1. cubic rubidium auride in Pm3̄m, cubic, under biaxial strain of +2.25% in the (001) plane, other dimensions fixed: GGA-PBE calculated band gap 0.5 eV
2. Heusler LaCu₂In, -3% [111] uniaxial strain: WC density of states within about 0.2 eV of the Fermi level 0.375 states/eV per atom, mean Fermi velocity 5.208 10⁵ m/s, energy relative to the unstrained cell 6.599 meV/atom, uniaxial stress, positive in tension -3.796 GPa
3. rhombohedral Al₅AsSb₄ in R3m, rhombohedral, biaxially strained by +2% in the (0001) plane: PET-OMat-S (machine-learned potential) volume 30 Å³ per atom
4. SnSi3O8 in C2/m, +2% biaxial strain in the (010) plane, other dimensions held: PET-OMat-S (machine-learned potential) energy relative to the unstrained cell 10.27 meV/atom, mean in-plane stress, positive in tension 8.400 GPa